Computed values

When the Al impurity on the (111) surface of cubic Co in Fm-3m (unreconstructed, with the B step (close-packed, with a triangular microfacet), on the vicinal (332) surface with terraces 11.3 Å wide, one Al per 7.3 Å of step, with Al in place of a top-layer Co atom at the step's foot) is calculated with RPBE on rescaled PBEsol geometries, the Al site moment, m(Al) is 0.1 μB.